First-principles data

bond-order (force field) predicts that ordered Zn₀.₂₅Cd₀.₇₅Te in P4̄3m, no. 215 (under uniaxial strain of -1.2% in the [110] direction) has a frequency of the lowest Γ-point optical mode (negative values denote imaginary frequencies) of 71.14 cm^-1.
PBE predicts that TiTaC in R3m has an E_f of -0.61 eV per atom.